First-principles data

HSE06 predicts that Al2SiO4F2 (Pnma) has a computed E<sub>g</sub> (direct) of 8.08 eV.

r²SCAN gives monoclinic Ti<sub>3</sub>S<sub>4</sub> (No. 12) a heat of formation of -1.63 eV atom⁻¹.

PBEsol gives zinc-blende iron mononitride (No. 216) a net magnetic moment μ of 0.00 μ_B/atom.

r2SCAN+rVV10 gives cubic Na<sub>2</sub>Sn<sub>2</sub>O<sub>3</sub> (No. 199) a density of 4.89 g cm⁻³, a formation energy with respect to competing phases of 138 meV per atom and a cohesive energy of 4.09 eV atom⁻¹.

PBEsol+DMFT at 600 K with a fixed double counting predicts that orthorhombic Mn<sub>5</sub>Ga<sub>3</sub>Ge<sub>2</sub> (No. 63) has a magnetic-ion contribution to the states at the poorer edge of the DMFT gap (0 if there is no gap or a wide band sets it) of 0.00 % and a DMFT average long-lived local moment per Mn atom of 2.66 μ_B.

r²SCAN predicts that cubic ThGe (No. 225) has a heat of formation of -0.92 eV atom⁻¹.

r²SCAN gives orthorhombic ZnGaPS (No. 25) a density of 4.10 g cm⁻³, a formation energy with respect to competing phases of 87 meV per atom and a cohesive energy of 3.33 eV atom⁻¹.

HSE06 predicts that corundum-type Mg<sub>4</sub>Nb<sub>2</sub>O<sub>9</sub> has a computed E<sub>g</sub> (direct) of 5.27 eV and a computed E<sub>g</sub> (with SOC) of 5.24 eV.

r2SCAN+U gives rhombohedral CaCrF<sub>6</sub> (No. 148) (remark: the magnetic order is undecided) a site magnetic moment (max.) of 1.64 μ_B, a μ<sub>0M</sub> of 0.204 T and an energy advantage of parallel spin alignment over the best alternative arrangement of 0.0 meV per magnetic atom.

HSE06 gives AlCrSbO6 (P42nm) a cell volume per atom of 9.8 Å³/atom.

r²SCAN gives rhombohedral Li<sub>7</sub>TaO<sub>6</sub> (No. 146) a density of 4.22 g cm⁻³, a formation energy with respect to competing phases of 35 meV per atom and a cohesive energy of 4.95 eV atom⁻¹.

PBEsol+DMFT at 600 K with a fixed double counting, paramagnetic gives hexagonal TaMn<sub>2</sub> (No. 194) a paramagnetic DMFT band gap of 0.0 eV, a m*/m<sub>band</sub> (DMFT) of 1.95, a coefficient of the T-linear electronic heat capacity per formula unit in DMFT of 29.8 mJ/(mol K²), a largest DMFT instantaneous local moment m<sub>inst</sub> along the spin quantisation axis of 2.32 μ_B and a long-time μ<sub>loc</sub> (DMFT) of 1.10 μ_B.

r²SCAN predicts that the (111) surface of Zr2Si (I4/mcm) has a workfunction of 3.66 eV.

r²SCAN gives the orthorhombic Ti<sub>5</sub>Co (010) surface (No. 63) (NSP calculation) a surface energy σ of 2.04 J/m2.

r²SCAN predicts that the tetragonal TiSn<sub>2</sub>O<sub>6</sub> (110) surface (No. 136) has a surface energy σ of 1.04 J/m2.

r2SCAN, at 300 K with vibrations gives α-sodium metaaluminate (No. 166) a mean atomic volume at T = 300 K (r²SCAN, lattice vibrations included) of 9.54 Å³/atom.

r2SCAN+DMFT at 600 K with a fixed double counting, paramagnetic predicts that cubic Fe<sub>5</sub>Co<sub>3</sub> (No. 229) has a paramagnetic DMFT band gap of 0.0 eV, a largest DMFT instantaneous local moment m<sub>inst</sub> along the spin quantisation axis of 2.57 μ_B and a DMFT long-time local moment along one axis in the paramagnetic state, maximum over sites of 2.23 μ_B.

r2SCAN+rVV10 predicts that monoclinic OsSbS (No. 14) has an energy liberated on incorporation of O<sub>2</sub> of 4.50 eV per molecule and a first-step gravimetric O<sub>2</sub> capacity of 7.0 %.

r²SCAN gives the wurtzite gallium(III) nitride (10-10) surface (No. 186) a surface energy σ of 1.87 J/m2.

r²SCAN predicts that the (11-22) surface of trigonal barium zincate (BaZnO<sub>2</sub>) (No. 152) has a surface energy σ of 0.93 J/m2.

HSE06 predicts that La2Te2S (Pnma) has a computed E<sub>g</sub> (direct) of 0.71 eV, a density of 6.09 g cm⁻³ and a formation energy with respect to competing phases of 25 meV per atom.

r²SCAN predicts that tetragonal thorium tetraboride (ThB<sub>4</sub>) (No. 127) has a density of 8.42 g cm⁻³, a formation energy with respect to competing phases of -137 meV per atom, a cohesive energy of 6.79 eV atom⁻¹ and a D(E<sub>F</sub>) of 0.21 per eV per atom. Experiment gives ThB4 (P4/mbm) a density of 8.5 g/cm³ (given as specific gravity) and a cohesive energy of 6.38 eV per atom (tetragonal, atomization energy from thermochemical data at 298 K).

r2SCAN+DMFT at 600 K with a fixed double counting, paramagnetic predicts that Ta2Be (I4/mcm) has a paramagnetic DMFT band gap of 0.0 eV, a m*/m<sub>band</sub> (DMFT) of 1.06 and an equal-time local moment from DMFT of 1.695 μ_B.

diffusion Monte Carlo on cohesion (with LDA's fixed nodes, against r2SCAN) gives monoclinic RbSc<sub>5</sub>Te<sub>8</sub> (No. 12) a cohesive energy correction ΔE<sub>coh</sub> from diffusion quantum Monte Carlo of 0.06 eV atom⁻¹.

r²SCAN predicts that cubic Re<sub>3</sub>Fe (No. 221) has a cell volume per atom of 13.9 Å³/atom.

r²SCAN predicts that half-Heusler YNiSb has an E(ZrBeSi-type) − E(this structure) of 91 meV per atom.

the RPA on the spins' coupling (on r2SCAN+U's orbitals) gives LiVF3 (R3c) (remark: too small to rank the orders) a RPA energy difference ΔE = E(AFM) − E(FM) of 0.0 meV per magnetic atom.

r²SCAN gives tetragonal Fe<sub>4</sub>CoSiB<sub>2</sub> (No. 140) a heat of formation of -0.22 eV atom⁻¹.

r²SCAN predicts that the (100) surface of TiCu3 (Pmmn) has a surface energy σ of 1.94 J/m2.

PBEsol+DMFT at 600 K with a fixed double counting, paramagnetic predicts that monoclinic TaCo<sub>2</sub>B (No. 14) has a paramagnetic DMFT band gap of 0.0 eV, a m*/m<sub>band</sub> (DMFT) of 1.39, a coefficient of the T-linear electronic heat capacity per formula unit in DMFT of 11.4 mJ/(mol K²), a largest DMFT instantaneous local moment m<sub>inst</sub> along the spin quantisation axis of 1.47 μ_B and a DMFT long-time local moment along one axis in the paramagnetic state, maximum over sites of 0.27 μ_B.

r2SCAN+U gives monoclinic Li<sub>4</sub>FeSbO<sub>6</sub> (No. 5) a heat of formation of -2.06 eV atom⁻¹.

diffusion Monte Carlo on cohesion (with LDA's fixed nodes, against r2SCAN+rVV10) predicts that double perovskite Ba<sub>2</sub>ScSbO<sub>6</sub> has a cohesive energy correction ΔE<sub>coh</sub> from diffusion quantum Monte Carlo of -0.19 eV atom⁻¹.